{"formula": "CsKCoH3", "sg": "P-1", "xc": "r²SCAN", "atomic volume [Å^3/atom]": 23}
{"formula": "Cu₃LaO₆", "sg": "#88", "xc": "r²SCAN", "density ρ [g/cm^3]": 5.73, "energy above the lowest-energy combination of other phases [meV/atom]": 56, "atomisation energy per atom [eV per atom]": 4.66}
{"formula": "CuMoO₄ (copper molybdate)", "sg": "#12", "xc": "r²SCAN", "magnetic moment [μ_B/atom]": 0.0}
{"formula": "Mn₂F₇", "sg": "#65", "xc": "r2SCAN+U fit to orders, Monte Carlo", "Néel point from a spin-model fit to magnetic orders [K]": 147}
{"formula": "AuCoO₂", "sg": "#194", "xc": "r²SCAN", "atomic volume [Å^3/atom]": 11}
{"formula": "Nb₂Se₃", "sg": "#182", "case": "double counting: fixed, bands: r2scan, kelvin: 600", "xc": "r2SCAN+DMFT at 600 K with a fixed double counting, paramagnetic", "largest long-time local moment (z component, paramagnetic DMFT) [μ_B]": 1.79}
{"formula": "Pt₂S₅", "sg": "#11", "case": "spin polarisation off", "xc": "r2SCAN+rVV10", "atomic volume [Å^3/atom]": 21}
{"formula": "Pt₄Ge₅", "sg": "#31", "xc": "r²SCAN", "computed bandgap [eV]": 0.0}
{"formula": "Mo₂Nb₂Ba₃O₁₂", "sg": "#43", "xc": "r²SCAN", "G-modulus [GPa]": 106, "Young's modulus [GPa]": 263}
{"formula": "BaSrZrO4", "sg": "P-31m", "xc": "r²SCAN", "magnetic moment [μ_B/atom]": 0.0}
{"formula": "MnAl5", "sg": "P-62m", "case": "(10-10) surface", "xc": "r²SCAN", "E_vac − EF [eV]": 4.0}
{"formula": "FeLuBC", "sg": "#26", "case": "double counting: fixed, bands: r2scan, kelvin: 600", "xc": "r2SCAN+DMFT at 600 K with a fixed double counting", "DMFT magnetic-ion character of the band-edge states (lesser of the two edge values, 0 if there is no gap or a broad band defines it) [%]": 0.00}
{"formula": "YMo6Se8", "sg": "R-3", "xc": "r²SCAN", "magnetic moment [μ_B/atom]": 0.0}
{"formula": "ReNaSiO₆", "sg": "#149", "xc": "r²SCAN", "ΔHf [eV per atom]": -2.1}
{"formula": "ScCaCF", "sg": "#62", "xc": "r²SCAN", "atomic volume [Å^3/atom]": 16}
{"formula": "HgSb₂", "sg": "#98", "case": "start: HSE06", "xc": "G0W0 from HSE06 with spin-orbit coupling", "G0W0 class margin [eV]": 0.09, "E_inv (G0W0, negative for inverted bands) [eV]": -0.51, "lasting inversion energy from one-shot GW [eV]": -0.09}